First-principles data

* RuCu2Br6 [R-3]: rVV10 magnetic moment 0.22 μB/atom
* VTlK2Se4 [I-42m]: DFT-PBEsol volume 29.2 Å³/atom
* BiSbSSe2 [P3m1]: r2SCAN+D3(BJ) volume 27.5 Å³/atom
* GaPtV6 [Pm-3]: r2SCAN+SOC formation energy -0.38 eV/atom
* GaIn5Se3S3 [P3m1], ε_biax = +1.5% in the (0001) plane: r2SCAN+rVV10 calculated smallest direct gap 0.675 eV
* Ir5Ta [Cmmm], ε_biax = +1.5% in the (001) plane: DFT-r2SCAN lowest optical phonon at the zone centre (negative if imaginary) 104.3 cm⁻¹
* AlRhIrTa [R3m]: MACE-MPA-0 (machine-learned potential) formation energy -0.69 eV/atom
* Ca2SrO3 [P-3m1], 6 GPa: DFT-PBEsol static dielectric constant 14.7